Simulation summary

Q: What does PBE0-D3(BJ)//ωB97X-D3(BJ) give for the gas-phase dissociative electron attachment e⁻ + TaF4Cl → TaF3Cl + F⁻ (remark: not checked against measurements)?
A: The thermochemical threshold energy at 0 K is 2.55 eV.

Task: estimate the r2SCAN-D4//ωB97X-D3(BJ) result for the gas-phase dissociative ionization e⁻ + SeOCl2 → SeCl2⁺ + O + 2 e⁻ (remark: not checked against measurements).
Answer: thermochemical threshold energy at 0 K 13.02 eV

Q: What does B2GP-PLYP-D3(BJ)//ωB97X-D3(BJ) give for the gas-phase dissociative electron attachment e⁻ + Htfac → CF3C(OH)CHCO⁻ (rearranged) + CH3 (parent molecule: trifluoroacetylacetone (enol)) (remark: not checked against measurements)?
A: The thermochemical threshold energy at 0 K is 0.20 eV.

Task: estimate the B2GP-PLYP-D3(BJ)//ωB97X-D3(BJ) result for the gas-phase dissociative ionization e⁻ + SnF2Cl2 → SnFCl2 + F⁺ + 2 e⁻ (remark: not checked against measurements).
Answer: thermochemical threshold energy at 0 K 21.91 eV

Task: estimate the PBE0-D3(BJ)//ωB97X-D3(BJ) result for the gas-phase dissociative ionization e⁻ + TiCl(OMe)2 → TiCl(OMe)⁺ + OCH3 + 2 e⁻ (remark: not checked against measurements).
Answer: thermochemical threshold energy at 0 K 11.56 eV

Q: What does B2GP-PLYP-D3(BJ)//ωB97X-D3(BJ) give for the gas-phase dissociative electron attachment e⁻ + HfH2F2 → HfH2F + F⁻ (remark: not checked against measurements; a structure keeps a stray imaginary mode)?
A: The thermochemical threshold energy at 0 K is 3.90 eV.

Task: estimate the PBE0-D3(BJ)//ωB97X-D3(BJ) result for the gas-phase dissociative ionization e⁻ + AlCl2(NH2) → AlCl2⁺ + NH2 + 2 e⁻ (remark: not checked against measurements).
Answer: thermochemical threshold energy at 0 K 12.31 eV

Task: estimate the B2GP-PLYP-D3(BJ)//ωB97X-D3(BJ) result for the gas-phase ion-pair formation e⁻ + TaF5(AsH3) → TaF4(AsH3)⁺ + F⁻ + e⁻ (remark: not checked against measurements).
Answer: thermochemical threshold energy at 0 K 9.44 eV

Task: estimate the CCSD(T)//ωB97X-D3(BJ) result for the gas-phase ion-pair formation e⁻ + Si(nPr)(OMe) → Si(OMe)⁺ + nPr⁻ + e⁻ (remark: not checked against measurements).
Answer: thermochemical threshold energy at 0 K 9.22 eV

Task: estimate the B2GP-PLYP-D3(BJ)//ωB97X-D3(BJ) result for gas-phase In(NH2)2⁺ production via e⁻ + In(NH2)3 → In(NH2)2⁺ + NH2 + 2e⁻ (remark: not checked against measurements).
Answer: thermochemical threshold energy at 0 K 9.66 eV

Task: estimate the ωB97M-V//ωB97X-D3(BJ) result for dissociative electron ionisation of an isolated TiCl(NH2) molecule into Ti(NH2)⁺, atomic chlorine and 2 outgoing electrons (remark: not checked against measurements).
Answer: thermochemical threshold energy at 0 K 11.25 eV

Task: estimate the r2SCAN-D4//ωB97X-D3(BJ) result for the gas-phase dissociative ionization e⁻ + W(O)H → WO⁺ + H + 2 e⁻ (remark: not checked against measurements).
Answer: thermochemical threshold energy at 0 K 10.68 eV

Q: What does PBE0-D3(BJ)//ωB97X-D3(BJ) give for the dissociative (e,2e) reaction of gas-phase VCl3(SH) leading to neutral VCl2(SH) and the Cl⁺ ion (remark: not checked against measurements)?
A: The thermochemical threshold energy at 0 K is 16.14 eV.

Q: What does ωB97M-V//ωB97X-D3(BJ) give for the H-loss channel forming SiHSiH⁻ in DEA to gaseous Si2H3 (parent molecule: disilenyl radical) (remark: not checked against measurements)?
A: The thermochemical threshold energy at 0 K is 1.29 eV.

Task: estimate the r2SCAN-D4//ωB97X-D3(BJ) result for the gas-phase dissociative ionization e⁻ + iPr-amd → (CH3)2CHNC(CH3)NC(CH3)2⁺ + H + 2 e⁻ (parent molecule: the neutral radical of the N,N'-diisopropylacetamidinato ligand) (remark: not checked against measurements).
Answer: thermochemical threshold energy at 0 K 8.90 eV

Q: What does ωB97M-V//ωB97X-D3(BJ) give for the gas-phase dissociative ionization e⁻ + guan → (CH3)2CHNCNCH(CH3)2 + NMe2⁺ + 2 e⁻ (parent molecule: the neutral radical of the N,N'-diisopropyl-2-dimethylamidoguanidinato ligand) (remark: not checked against measurements; a ground state's spin is unsure; the ion is taken intact, though it has a lower isomer)?
A: The thermochemical threshold energy at 0 K is 9.60 eV.

Task: estimate the ωB97M-V//ωB97X-D3(BJ) result for the gas-phase dissociative ionization e⁻ + Sn(dmamp)2 → Sn(dmamp)⁺ + dmamp + 2 e⁻ (dmamp: 1-dimethylamino-2-methyl-2-propoxo) (remark: not checked against measurements).
Answer: thermochemical threshold energy at 0 K 9.41 eV

Task: estimate the PBE0-D3(BJ)//ωB97X-D3(BJ) result for the gas-phase dissociative electron attachment e⁻ + acnac → CH3CCHC(O)CH3⁻ + NMe (parent molecule: the neutral radical of the 4-methylamino-3-penten-2-onato ligand) (remark: not checked against measurements).
Answer: thermochemical threshold energy at 0 K 2.70 eV

Task: estimate the PBE0-D3(BJ)//ωB97X-D3(BJ) result for the gas-phase dissociative ionization e⁻ + InMe(NiPr2) → InMe⁺ + NiPr2 + 2 e⁻ (remark: not checked against measurements).
Answer: thermochemical threshold energy at 0 K 8.29 eV

Task: estimate the B2GP-PLYP-D3(BJ)//ωB97X-D3(BJ) result for the gas-phase dissociative electron attachment e⁻ + InMe2(CF3) → InMe2 + CF3⁻ (remark: not checked against measurements).
Answer: thermochemical threshold energy at 0 K 1.09 eV

Task: estimate the B2GP-PLYP-D3(BJ)//ωB97X-D3(BJ) result for the gas-phase dissociative ionization e⁻ + Sn(NHMe)4 → Sn(NHMe)3 + NHMe⁺ (rearranged) + 2 e⁻ (remark: not checked against measurements).
Answer: thermochemical threshold energy at 0 K 8.66 eV

Task: estimate the r2SCAN-D4//ωB97X-D3(BJ) result for the gas-phase dissociative electron attachment e⁻ + SiH3(CH2SiMe3) → SiH3 + CH2SiMe3⁻ (remark: not checked against measurements).
Answer: thermochemical threshold energy at 0 K 2.75 eV

Task: estimate the B2GP-PLYP-D3(BJ)//ωB97X-D3(BJ) result for the gas-phase ion-pair formation e⁻ + SiH2(C2H4) → SiH2⁻ + C2H4⁺ + e⁻ (remark: not checked against measurements).
Answer: thermochemical threshold energy at 0 K 11.17 eV

Q: What does r2SCAN-D4//ωB97X-D3(BJ) give for the gas-phase dissociative electron attachment e⁻ + TiCl3(OPh) → TiCl2(OPh) + Cl⁻ (remark: not checked against measurements)?
A: The thermochemical threshold energy at 0 K is 0.69 eV.

Task: estimate the ωB97M-V//ωB97X-D3(BJ) result for the gas-phase dissociative ionization e⁻ + HfEt → Hf + C2H5⁺ + 2 e⁻ (remark: not checked against measurements; an atom's spin-orbit lowering may be too small).
Answer: thermochemical threshold energy at 0 K 10.70 eV

Task: estimate the CCSD(T)//ωB97X-D3(BJ) result for the gas-phase dissociative ionization e⁻ + Hdmpd → (CH3)2CCHC(CH2)2 + H⁺ + 2 e⁻ (parent molecule: 2,4-dimethyl-1,3-pentadiene).
Answer: thermochemical threshold energy at 0 K 17.38 eV

Task: estimate the B2GP-PLYP-D3(BJ)//ωB97X-D3(BJ) result for the gas-phase ion-pair formation e⁻ + BH2(OEt) → BH(OEt)⁺ + H⁻ + e⁻ (remark: not checked against measurements).
Answer: thermochemical threshold energy at 0 K 9.93 eV

Task: estimate the B2GP-PLYP-D3(BJ)//ωB97X-D3(BJ) result for the gas-phase dissociative ionization e⁻ + GeCl3(dmae) → GeCl3⁺ + dmae + 2 e⁻ (dmae: 2-dimethylaminoethoxo) (remark: not checked against measurements).
Answer: thermochemical threshold energy at 0 K 12.44 eV

Task: estimate the r2SCAN-D4//ωB97X-D3(BJ) result for the gas-phase dissociative ionization e⁻ + Mo(NtBu)H2 → Mo(NtBu)H⁺ + H + 2 e⁻ (remark: not checked against measurements).
Answer: thermochemical threshold energy at 0 K 9.20 eV

Q: What does CCSD(T)//ωB97X-D3(BJ) give for the gas-phase dissociative electron attachment e⁻ + BMe2(NH2) → BMe(NH2) + CH3⁻ (remark: not checked against measurements)?
A: The thermochemical threshold energy at 0 K is 4.36 eV.

Task: estimate the PBE0-D3(BJ)//ωB97X-D3(BJ) result for dissociative electron ionisation of an isolated NbF5(C2H4) molecule into NbF4(C2H4)⁺, atomic fluorine and 2 outgoing electrons (remark: not checked against measurements).
Answer: thermochemical threshold energy at 0 K 12.67 eV

Task: estimate the B2GP-PLYP-D3(BJ)//ωB97X-D3(BJ) result for the gas-phase dissociative ionization e⁻ + MoO2(OMe)2 → MoO2(OMe)⁺ + OCH3 + 2 e⁻ (remark: not checked against measurements).
Answer: thermochemical threshold energy at 0 K 12.59 eV